Relaxed structures from a DFT study of these cases:
- a Ga vacancy with added 2 H near the interface of SiO2 on the polar faces of GaN
- a Ga vacancy near the interface of SiO2 on the polar faces of GaN

They can include metastable forms and reference structures, such as a clean host or a free molecule. Learned potentials proposed many of the starting structures, and made any amorphous part.

A periodic cell (Ga78H8N75O73Si33, charge -1), relaxed in r2SCAN:
267
Lattice="11.4786 0 0 -0.4415 11.4701 0 0.483 -0.349 25.1699" pbc="T T T"
N 2.287 8.898 0.414
N 8.461 7.251 0.49
N 4.593 11.173 0.567
N 9.374 4.235 0.687
N 6.243 4.937 0.731
N 3.219 5.788 0.709
N 0.112 6.528 0.709
N 5.411 8.069 0.666
N 1.887 0.511 0.835
N 1.006 3.524 0.838
N 10.708 9.614 0.808
N 7.724 10.416 0.801
N 10.313 1.242 0.883
N 7.193 1.98 0.873
N 4.106 2.779 0.949
Ga 10.252 7.787 1.25
Ga 4.059 9.412 1.176
Ga 3.72 0.937 1.337
Ga 8.008 5.485 1.262
Ga 1.873 7.112 1.262
Ga 7.213 8.61 1.284
Ga 1.023 10.14 1.32
Ga 6.755 0.165 1.362
Ga 8.973 2.482 1.423
Ga 2.758 4.05 1.432
Ga 11.114 4.789 1.36
Ga 4.995 6.26 1.361
Ga 0.561 1.757 1.486
Ga 5.876 3.239 1.512
Ga 9.454 10.942 1.472
N 8.048 5.548 3.248
N 1.897 7.096 3.241
N 10.249 7.825 3.23
N 7.217 8.604 3.22
N 4.068 9.397 3.162
N 6.747 0.174 3.315
N 3.678 0.948 3.312
N 11.137 4.775 3.312
N 4.988 6.339 3.31
N 1.02 10.116 3.274
N 0.583 1.732 3.4
N 8.949 2.491 3.369
N 5.865 3.249 3.422
N 2.764 4.035 3.361
N 9.426 10.902 3.387
Ga 5.424 8.174 3.803
Ga 3.219 5.829 3.943
Ga 0.115 6.575 3.906
Ga 8.502 7.316 3.933
Ga 2.354 8.863 3.934
Ga 10.735 9.589 3.945
Ga 1.911 0.429 3.952
Ga 10.287 1.223 4.011
Ga 7.19 1.95 3.994
Ga 4.083 2.733 3.996
Ga 0.991 3.526 3.989
Ga 9.364 4.292 3.966
Ga 6.303 5.057 3.977
Ga 7.644 10.378 3.952
Ga 4.54 11.137 3.959
N 5.508 8.332 5.759
N 1.897 0.423 5.895
N 10.288 1.217 5.945
N 7.191 1.947 5.921
N 4.08 2.74 5.939
N 0.964 3.493 5.916
N 9.352 4.293 5.912
N 6.295 5.02 5.923
N 3.192 5.774 5.884
N 0.122 6.563 5.868
H 5.488 7.33 5.91
N 8.498 7.314 5.882
N 2.366 8.848 5.887
N 10.739 9.595 5.891
N 7.663 10.405 5.882
N 4.548 11.132 5.911
Ga 3.656 0.931 6.547
Ga 8.946 2.493 6.547
Ga 11.128 4.784 6.536
Ga 1.893 7.072 6.533
Ga 1.021 10.113 6.548
Ga 9.415 10.883 6.546
Ga 6.766 0.161 6.563
Ga 0.584 1.696 6.561
Ga 5.883 3.192 6.578
Ga 2.699 3.985 6.563
Ga 8.04 5.562 6.617
Ga 10.263 7.825 6.555
Ga 7.263 8.655 6.632
Ga 4.105 9.365 6.682
Ga 4.833 5.835 6.838
N 6.777 0.18 8.504
N 3.639 0.995 8.482
N 0.601 1.698 8.513
N 8.933 2.487 8.47
N 5.878 3.232 8.518
N 2.707 4.048 8.489
N 11.133 4.756 8.472
N 1.901 7.055 8.454
N 10.277 7.818 8.512
N 7.284 8.628 8.492
N 0.978 10.144 8.499
N 9.415 10.894 8.481
N 8.033 5.53 8.57
N 4.944 6.152 8.605
N 4.008 9.452 8.576
Ga 10.267 1.212 9.04
Ga 4.061 2.792 9.067
Ga 0.983 3.5 9.138
Ga 9.373 4.25 9.145
Ga 0.148 6.541 9.057
Ga 2.298 8.835 9.095
Ga 10.72 9.623 9.129
Ga 4.546 11.192 9.071
Ga 1.931 0.418 9.171
Ga 7.185 1.957 9.156
Ga 3.21 5.822 9.246
Ga 8.437 7.342 9.166
Ga 7.645 10.331 9.161
Ga 6.272 5.017 9.299
H 5.696 7.813 10.334
N 10.275 1.22 10.939
N 4.021 2.789 10.953
N 0.165 6.539 10.969
N 2.352 8.8 11.045
N 7.16 1.957 11.11
N 0.954 3.472 11.113
N 9.377 4.206 11.069
Ga 4.16 9.313 11.115
N 10.815 9.591 11.14
N 7.747 10.384 11.121
N 4.562 11.171 11.054
N 3.205 5.788 11.167
N 8.509 7.299 11.195
N 1.967 0.425 11.261
N 6.252 4.968 11.321
N 5.53 8.008 11.336
Ga 10.32 7.782 11.421
Ga 0.528 1.655 11.521
Ga 6.798 0.152 11.709
Ga 3.792 1.052 11.712
Ga 8.946 2.431 11.731
Ga 5.754 3.124 11.744
Ga 11.128 4.797 11.665
Ga 9.527 10.933 11.704
Ga 2.73 4.007 11.801
Ga 8.075 5.462 11.8
Ga 1.88 7.043 11.843
Ga 7.297 8.657 11.933
Ga 1.121 10.054 11.886
Ga 4.906 6.241 12.027
O 4.889 2.031 13.205
O 10.781 0.049 13.288
H 2.668 3.874 13.319
H 1.686 7.008 13.347
O 11.066 5.352 13.384
O 6.608 -0.171 13.452
O 8.977 1.962 13.486
O 8.388 5.241 13.55
O 1.416 9.705 13.635
O 7.413 8.961 13.724
O 4.772 6.311 13.851
Si 9.773 0.827 14.323
Si 9.784 5.337 14.338
Si 6.999 10.355 14.451
Si 4.946 2.395 14.811
O 6.097 3.559 14.9
Si 2.332 9.457 14.921
O 8.337 11.164 14.945
O 3.155 8.061 14.968
O 3.447 10.646 14.951
Si 3.894 6.635 15.166
O 3.488 2.91 15.295
O 9.741 6.698 15.262
O 9.917 4.096 15.352
O 2.754 5.468 15.369
O 10.632 1.542 15.503
O 5.978 10.168 15.715
O 5.367 1.161 15.756
O 0.929 3.454 15.784
Si 2.455 3.982 15.941
O 7.435 5.721 16.033
Si 4.64 11.046 15.975
Si 10.867 3.038 16.085
Si 6.817 4.21 16.205
O 1.462 9.527 16.274
Si 8.607 6.821 16.401
O 4.771 6.723 16.574
O 8.224 8.398 16.618
O 7.861 3.145 16.825
O 10.447 9.866 16.883
O 5.633 4.377 17.309
O 2.689 4.022 17.521
Si 0.453 9.585 17.499
Si 8.968 9.564 17.48
O 4.121 10.778 17.486
O 10.354 3.061 17.648
O 8.012 10.854 17.723
Si 5.282 5.861 17.87
O 9.157 6.364 17.862
Si 8.795 3.054 18.154
O 0.498 8.179 18.33
O 0.897 10.801 18.501
O 6.628 6.35 18.689
Si 2.743 4.814 18.905
Si 4.779 -0.205 19.011
Si 7.92 0.19 19.04
O 8.482 1.697 18.961
O 4.085 5.731 18.953
O 9.319 9.089 19.001
O 8.378 4.28 19.148
O 1.455 5.776 19.095
Si 8.164 5.889 19.056
O 6.33 0.182 19.167
O 3.93 1.157 19.266
Si 0.986 7.249 19.565
Si 1.124 -0.188 20.041
O 2.788 3.626 19.982
O 3.909 10.042 20.007
O 2.275 7.947 20.249
O 1.616 1.325 20.347
Si 3.07 2.074 20.298
Si 9.387 10.022 20.332
O 8.617 6.567 20.449
O 8.046 10.915 20.374
O 10.597 11.095 20.383
O 11.251 7.032 20.64
Si 2.788 9.32 20.933
O 1.522 10.324 21.032
Si 9.794 7.303 21.28
O 9.551 8.896 21.462
O 3.946 2.205 21.649
O 5.339 0.063 22.309
O 3.211 8.935 22.46
Si 4.831 1.503 22.784
O 9.67 6.739 22.821
O 5.735 8.993 23.378
O 6.053 2.268 23.538
O 4.906 4.488 23.506
O 11.072 4.607 23.531
O 2.323 5.098 23.55
O 1.078 7.696 23.51
O 9.774 2.262 23.602
O 8.359 4.437 23.616
O 6.982 6.601 23.637
O 1.127 1.241 23.717
O 7.797 -0.213 23.752
O 4.29 6.938 23.782
Si 2.256 8.741 23.775
O 8.344 8.672 23.795
Ga 5.609 10.735 23.75
O 9.924 10.696 23.784
O 3.703 1.073 23.938
Ga 0.749 5.938 23.92
Si 8.539 7.085 23.922
O 1.634 10.251 23.852
Si 9.789 3.801 24.035
Ga 6.6 4.035 23.952
Ga 10.862 0.935 24.084
Si 3.775 5.421 24.083
Si 5.742 7.596 24.067
Si 2.313 0.324 24.248
Si 8.457 10.212 24.203
H 7.649 1.602 25.017
H 1.497 3.127 24.984
H 11.143 9.378 24.96
H 4.66 2.457 25.103

A periodic cell (Ga78H8N75O73Si33, net moment 1 μB), relaxed in r2SCAN:
267
Lattice="11.4786 0 0 -0.4415 11.4701 0 0.483 -0.349 25.1699" pbc="T T T"
N 2.298 8.883 0.424
N 8.459 7.239 0.503
N 4.596 11.147 0.585
N 9.38 4.217 0.689
N 6.249 4.919 0.73
N 3.221 5.77 0.706
N 0.113 6.513 0.706
N 5.412 8.048 0.673
N 1.891 0.497 0.841
N 1.01 3.506 0.836
N 10.712 9.6 0.815
N 7.725 10.387 0.828
N 10.316 1.224 0.893
N 7.199 1.961 0.878
N 4.112 2.76 0.95
Ga 1.876 7.098 1.25
Ga 10.254 7.772 1.241
Ga 4.072 9.384 1.201
Ga 3.724 0.919 1.333
Ga 8.014 5.468 1.253
Ga 7.198 8.584 1.314
Ga 1.03 10.126 1.312
Ga 6.76 0.149 1.364
Ga 8.978 2.466 1.421
Ga 2.763 4.032 1.422
Ga 11.12 4.774 1.352
Ga 4.998 6.24 1.356
Ga 0.565 1.742 1.486
Ga 5.882 3.222 1.506
Ga 9.457 10.925 1.478
N 8.063 5.535 3.244
N 1.898 7.088 3.232
N 10.253 7.817 3.232
N 4.094 9.357 3.202
N 6.755 0.163 3.325
N 3.687 0.929 3.315
N 11.148 4.764 3.312
N 4.989 6.296 3.3
N 7.192 8.576 3.268
N 1.027 10.108 3.274
N 0.588 1.72 3.406
N 8.955 2.479 3.374
N 5.875 3.23 3.419
N 2.769 4.015 3.356
N 9.425 10.887 3.402
Ga 1.92 0.419 3.946
Ga 3.213 5.812 3.925
Ga 0.122 6.566 3.889
Ga 8.512 7.3 3.92
Ga 5.412 8.092 3.907
Ga 2.357 8.852 3.923
Ga 10.745 9.58 3.935
Ga 7.64 10.362 3.945
Ga 4.549 11.114 3.949
Ga 10.293 1.213 4.005
Ga 7.195 1.94 3.995
Ga 4.092 2.718 3.983
Ga 1.002 3.515 3.985
Ga 9.377 4.279 3.953
Ga 6.32 5.035 3.96
N 1.908 0.426 5.898
N 7.186 1.96 5.933
N 4.095 2.736 5.933
N 1.003 3.506 5.921
N 9.375 4.287 5.908
N 6.313 5.041 5.909
N 3.227 5.806 5.87
N 0.129 6.568 5.864
N 8.515 7.316 5.888
N 5.433 8.089 5.883
N 2.367 8.859 5.882
N 10.752 9.599 5.893
N 7.646 10.373 5.899
N 4.559 11.123 5.91
N 10.295 1.212 5.951
Ga 3.67 0.933 6.533
Ga 0.604 1.71 6.546
Ga 8.949 2.492 6.533
Ga 5.872 3.257 6.548
Ga 2.767 4.035 6.527
Ga 11.152 4.783 6.516
Ga 4.986 6.309 6.518
Ga 1.907 7.077 6.5
Ga 10.278 7.832 6.53
Ga 7.195 8.596 6.511
Ga 1.036 10.12 6.542
Ga 9.42 10.873 6.522
Ga 6.764 0.173 6.553
Ga 8.057 5.551 6.58
Ga 4.128 9.345 6.621
N 1.911 7.075 8.438
N 6.783 0.193 8.51
N 3.667 0.966 8.48
N 0.621 1.708 8.511
N 8.938 2.494 8.465
N 5.87 3.281 8.503
N 2.743 4.053 8.464
N 11.145 4.774 8.461
N 4.961 6.227 8.484
N 10.256 7.847 8.501
N 7.276 8.649 8.481
N 1.026 10.138 8.508
N 9.439 10.885 8.473
N 8.037 5.552 8.556
N 4.11 9.381 8.554
H 5.071 7.192 8.801
H 6.311 8.518 8.793
Ga 10.285 1.227 9.028
Ga 0.153 6.564 9.033
Ga 7.18 1.991 9.14
Ga 4.072 2.774 9.051
Ga 1.002 3.521 9.115
Ga 9.388 4.257 9.131
Ga 2.364 8.839 9.106
Ga 10.762 9.631 9.139
Ga 4.558 11.155 9.086
Ga 1.948 0.425 9.17
Ga 3.188 5.802 9.178
Ga 8.497 7.317 9.188
Ga 7.695 10.43 9.169
Ga 6.285 5.025 9.262
N 10.288 1.231 10.932
N 4.026 2.804 10.936
N 0.184 6.564 10.939
N 7.163 1.98 11.097
N 0.966 3.505 11.1
N 9.383 4.225 11.056
N 3.241 5.816 11.098
N 2.371 8.828 11.057
N 10.821 9.598 11.146
N 7.754 10.399 11.11
N 4.562 11.189 11.066
N 8.519 7.321 11.187
N 1.974 0.443 11.267
N 6.249 4.998 11.279
Ga 4.141 9.369 11.339
Ga 0.545 1.686 11.496
Ga 10.346 7.785 11.456
Ga 6.805 0.181 11.714
Ga 3.794 1.082 11.726
Ga 8.956 2.447 11.719
Ga 5.755 3.143 11.731
Ga 11.134 4.828 11.651
N 5.496 8.085 11.659
Ga 9.539 10.949 11.713
Ga 2.748 4.039 11.771
Ga 8.073 5.473 11.788
Ga 1.903 7.051 11.811
Ga 1.115 10.075 11.898
Ga 4.905 6.234 12.042
Ga 7.335 8.683 11.965
O 4.891 2.042 13.191
O 10.759 0.034 13.304
H 2.717 3.964 13.293
O 10.996 5.494 13.328
H 1.744 6.958 13.316
O 6.153 11.256 13.435
O 8.963 1.959 13.463
O 8.342 5.268 13.541
O 1.416 9.686 13.632
O 7.499 8.989 13.749
O 4.766 6.271 13.864
Si 9.762 0.842 14.327
Si 9.745 5.383 14.325
Si 7.005 10.368 14.472
Si 4.938 2.403 14.807
O 6.089 3.565 14.893
O 3.162 8.058 14.946
Si 2.325 9.448 14.93
O 3.438 10.641 14.947
O 8.309 11.213 14.97
Si 3.889 6.631 15.183
O 3.476 2.917 15.275
O 9.929 4.106 15.279
O 9.707 6.72 15.269
O 2.746 5.472 15.381
O 10.63 1.566 15.487
O 5.36 1.158 15.734
O 5.964 10.162 15.709
O 0.923 3.473 15.763
Si 2.45 3.982 15.949
O 7.418 5.73 16.03
Si 4.628 11.046 15.976
Si 10.86 3.066 16.064
Si 6.804 4.218 16.203
O 1.455 9.509 16.277
Si 8.581 6.832 16.418
O 4.766 6.73 16.582
O 8.2 8.406 16.635
O 7.86 3.158 16.808
O 10.44 9.851 16.883
O 5.618 4.378 17.303
O 2.678 4.007 17.527
Si 0.444 9.571 17.507
Si 8.963 9.563 17.496
O 4.116 10.784 17.485
O 10.343 3.103 17.619
O 8.011 10.854 17.726
Si 5.273 5.859 17.88
O 9.142 6.366 17.868
Si 8.789 3.064 18.144
O 0.491 8.162 18.33
O 0.888 10.787 18.506
O 6.617 6.346 18.695
O 8.49 1.7 18.941
Si 2.732 4.803 18.914
Si 4.78 -0.206 19.015
Si 7.921 0.196 19.041
O 4.071 5.725 18.953
O 9.318 9.089 19.013
O 8.365 4.278 19.146
O 1.444 5.764 19.102
Si 8.154 5.888 19.068
O 6.331 0.186 19.163
O 3.928 1.153 19.268
Si 0.98 7.24 19.572
Si 1.124 -0.197 20.048
O 2.788 3.617 19.991
O 3.912 10.035 20.003
O 2.273 7.941 20.245
O 1.614 1.317 20.349
Si 3.068 2.065 20.305
Si 9.383 10.022 20.346
O 8.048 10.926 20.377
O 10.599 11.086 20.4
O 8.611 6.562 20.459
O 11.246 7.034 20.649
Si 2.792 9.312 20.931
O 1.53 10.319 21.037
Si 9.789 7.301 21.291
O 9.536 8.892 21.474
O 3.945 2.189 21.657
O 5.348 0.049 22.314
O 3.218 8.924 22.457
Si 4.835 1.488 22.788
O 9.671 6.732 22.831
O 5.736 8.977 23.383
O 6.053 2.253 23.547
O 4.914 4.479 23.5
O 11.077 4.588 23.531
O 2.326 5.077 23.547
O 1.092 7.678 23.516
O 9.774 2.241 23.611
O 8.365 4.425 23.62
O 6.982 6.582 23.645
O 1.128 1.22 23.723
O 7.794 -0.228 23.787
O 4.287 6.927 23.787
Si 2.27 8.724 23.774
O 8.335 8.656 23.808
Ga 5.608 10.716 23.757
O 9.922 10.674 23.808
O 3.709 1.051 23.944
Ga 6.604 4.021 23.946
Ga 0.753 5.92 23.912
Si 8.536 7.07 23.931
O 1.641 10.23 23.863
Si 9.793 3.782 24.033
Ga 10.863 0.915 24.087
Si 3.777 5.405 24.077
Si 5.742 7.58 24.07
Si 8.454 10.19 24.224
Si 2.317 0.306 24.25
H 7.656 1.581 25.021
H 1.499 3.106 24.982
H 11.143 9.369 24.967
H 4.671 2.436 25.105

A periodic cell (Ga78H8N75O73Si33, charge +5), relaxed in r2SCAN:
267
Lattice="11.4786 0 0 -0.4415 11.4701 0 0.483 -0.349 25.1699" pbc="T T T"
N 2.271 8.855 0.401
N 8.441 7.199 0.507
N 4.57 11.127 0.562
N 9.371 4.177 0.684
N 6.227 4.886 0.744
N 3.198 5.74 0.705
N 0.091 6.48 0.674
N 5.39 8.013 0.687
N 1.861 0.466 0.824
N 0.983 3.472 0.822
N 10.688 9.561 0.798
N 10.299 1.199 0.88
N 7.183 1.941 0.872
N 4.085 2.73 0.932
N 7.706 10.359 0.854
Ga 4.03 9.37 1.12
Ga 8.004 5.419 1.192
Ga 1.844 7.075 1.184
Ga 10.243 7.737 1.185
Ga 6.731 0.13 1.3
Ga 3.687 0.891 1.276
Ga 11.105 4.746 1.313
Ga 4.97 6.196 1.316
Ga 7.19 8.554 1.255
Ga 1.002 10.101 1.263
Ga 8.964 2.431 1.398
Ga 2.732 3.992 1.376
Ga 9.456 10.904 1.435
Ga 0.543 1.709 1.459
Ga 5.853 3.178 1.474
N 8.055 5.479 3.223
N 1.854 7.066 3.207
N 10.244 7.788 3.216
N 4.026 9.363 3.158
N 6.712 0.152 3.301
N 3.642 0.914 3.299
N 2.732 3.968 3.335
N 11.127 4.731 3.307
N 4.95 6.252 3.342
N 7.175 8.55 3.317
N 0.983 10.089 3.254
N 0.559 1.687 3.404
N 8.928 2.438 3.383
N 5.838 3.185 3.416
N 9.416 10.864 3.388
Ga 5.331 8.104 3.711
Ga 3.117 5.761 3.826
Ga 8.531 7.224 3.818
Ga 7.63 10.402 3.831
Ga 1.886 0.388 3.922
Ga 9.37 4.228 3.929
Ga 6.331 4.964 3.866
Ga 0.093 6.527 3.858
Ga 2.292 8.834 3.865
Ga 10.721 9.552 3.904
Ga 4.506 11.118 3.888
Ga 10.276 1.183 3.988
Ga 7.168 1.911 3.975
Ga 4.05 2.684 3.958
Ga 0.97 3.474 3.96
N 5.349 8.101 5.806
N 1.874 0.385 5.91
N 7.145 1.927 5.949
N 4.056 2.713 5.948
N 0.976 3.467 5.919
N 9.347 4.246 5.92
N 6.298 5.005 5.911
N 3.156 5.761 5.851
N 0.097 6.527 5.878
N 8.494 7.254 5.874
Ga 7.168 8.569 5.916
N 2.294 8.836 5.855
N 10.71 9.559 5.894
N 7.612 10.371 5.884
N 4.516 11.124 5.883
N 10.264 1.163 5.966
Ga 4.937 6.278 5.975
Ga 6.709 0.14 6.527
Ga 3.62 0.912 6.537
Ga 0.577 1.674 6.534
Ga 8.92 2.444 6.513
Ga 5.826 3.218 6.526
Ga 2.722 3.987 6.525
Ga 11.132 4.731 6.503
Ga 1.868 7.062 6.462
Ga 10.254 7.801 6.502
Ga 4.028 9.372 6.468
Ga 9.398 10.826 6.513
Ga 8.042 5.5 6.564
Ga 0.975 10.097 6.555
N 1.948 7.061 8.424
N 3.961 9.446 8.446
N 6.729 0.116 8.525
N 3.628 0.927 8.514
N 0.605 1.666 8.513
N 8.903 2.417 8.468
N 5.825 3.256 8.515
N 2.712 4.013 8.497
N 11.146 4.713 8.476
N 10.253 7.799 8.493
N 9.413 10.79 8.492
N 8.037 5.476 8.584
N 6.116 7.644 8.61
N 0.964 10.1 8.565
N 7.002 8.315 8.683
H 4.603 8.733 8.768
Ga 10.297 1.175 9.024
Ga 0.163 6.513 9.008
Ga 4.029 2.728 9.113
Ga 9.43 4.134 9.146
Ga 1.895 0.402 9.249
Ga 7.151 1.932 9.152
Ga 0.948 3.425 9.214
Ga 2.267 8.827 9.182
Ga 4.498 11.169 9.181
Ga 2.91 5.695 9.312
Ga 10.727 9.548 9.264
Ga 7.741 10.662 9.319
Ga 8.811 7.013 9.403
Ga 6.509 4.73 9.465
H 5.46 7.93 10.603
N 10.231 1.161 10.901
N 0.241 6.524 10.877
N 3.993 2.764 10.993
N 7.119 1.943 11.102
N 9.367 4.198 11.083
N 3.278 5.781 11.129
N 2.389 8.799 11.11
N 4.522 11.15 11.145
N 0.907 3.426 11.238
N 7.736 10.354 11.171
N 1.923 0.413 11.304
N 6.241 4.937 11.345
N 8.531 7.254 11.253
N 10.787 9.475 11.301
N 5.467 8.056 11.614
Ga 8.932 2.397 11.701
Ga 11.123 4.844 11.659
Ga 4.079 9.396 11.7
Ga 6.769 0.167 11.802
Ga 3.73 1.051 11.814
Ga 0.422 1.561 11.773
Ga 5.709 3.067 11.85
Ga 1.907 7.029 11.838
Ga 10.409 7.597 11.816
Ga 9.564 10.911 11.78
Ga 2.719 3.971 11.858
Ga 8.061 5.419 11.895
Ga 7.32 8.622 12.043
Ga 1.097 10.052 11.958
Ga 4.913 6.206 12.16
O 10.627 6.075 13.076
O 10.974 0.366 13.217
O 4.907 1.994 13.245
H 1.71 6.848 13.334
O 8.896 1.952 13.441
H 2.779 4.044 13.374
O 6.156 11.074 13.458
O 8.227 5.274 13.644
O 1.557 9.743 13.651
O 7.561 8.875 13.797
O 4.834 6.219 13.933
Si 9.814 0.945 14.315
Si 9.653 5.575 14.335
Si 7.109 10.281 14.511
O 8.501 11.121 14.745
O 3.213 8.043 14.84
Si 4.999 2.416 14.881
O 6.109 3.615 14.872
O 10.249 4.225 14.93
Si 2.436 9.466 14.98
O 3.6 10.608 14.967
Si 3.921 6.632 15.228
O 3.543 2.921 15.333
O 9.672 6.822 15.338
O 2.778 5.473 15.383
O 10.572 1.685 15.506
O 1.027 3.432 15.729
O 5.486 1.165 15.75
O 6.124 10.199 15.789
Si 10.934 3.199 15.994
Si 2.515 3.993 16.006
O 7.387 5.866 16.031
Si 4.756 11.056 16.034
Si 6.804 4.334 16.182
O 1.558 9.52 16.304
Si 8.534 6.956 16.49
O 4.759 6.803 16.618
O 7.943 3.327 16.711
O 8.212 8.537 16.659
O 10.524 9.865 16.85
O 5.621 4.455 17.283
O 10.369 3.383 17.5
Si 0.508 9.575 17.522
Si 9.054 9.654 17.513
O 4.199 10.813 17.516
O 2.679 4.07 17.576
O 8.145 10.98 17.681
Si 5.276 5.923 17.918
O 9.124 6.474 17.907
Si 8.835 3.213 18.08
O 0.53 8.149 18.3
O 0.927 10.779 18.536
O 6.616 6.42 18.715
O 8.593 1.818 18.828
Si 4.885 -0.163 19.049
Si 8.025 0.317 18.995
Si 2.752 4.858 18.975
O 4.081 5.792 18.983
O 9.401 9.186 19.028
O 6.432 0.278 19.117
O 8.362 4.359 19.126
Si 8.145 5.966 19.105
O 1.462 5.799 19.203
O 4.003 1.172 19.322
Si 1 7.296 19.599
O 2.879 3.666 20.028
O 4.051 10.052 20.025
Si 1.193 -0.142 20.061
O 1.621 1.403 20.271
Si 3.095 2.1 20.304
O 2.275 8.048 20.251
O 8.148 11.072 20.344
Si 9.434 10.101 20.376
O 8.603 6.618 20.5
O 10.701 11.089 20.506
O 11.248 7.142 20.666
Si 2.876 9.386 20.927
O 1.699 10.485 21.065
Si 9.787 7.374 21.301
O 9.469 8.953 21.506
O 3.892 2.189 21.713
O 5.408 0.076 22.265
O 3.247 8.965 22.476
Si 4.816 1.473 22.784
O 9.697 6.756 22.842
O 5.726 8.952 23.402
O 4.908 4.453 23.499
O 11.068 4.535 23.519
O 1.1 7.632 23.477
O 6.019 2.235 23.586
O 9.714 2.199 23.621
O 2.306 5.022 23.556
O 6.964 6.539 23.646
O 1.115 1.212 23.718
O 8.362 4.438 23.652
Si 2.247 8.707 23.729
Ga 5.592 10.695 23.71
O 7.774 -0.248 23.832
Ga 0.73 5.885 23.843
O 4.269 6.897 23.788
O 9.908 10.634 23.839
O 3.722 0.933 23.938
Ga 6.601 4.011 23.912
Si 8.525 7.025 23.912
O 8.287 8.614 23.862
O 1.556 10.182 23.873
Ga 10.846 0.888 24.039
Si 9.783 3.743 24.014
Si 3.757 5.373 24.054
Si 5.728 7.542 24.052
Si 2.285 0.261 24.217
Si 8.436 10.156 24.225
H 11.119 9.339 24.949
H 7.65 1.573 25.013
H 1.466 3.067 24.965
H 4.667 2.416 25.086
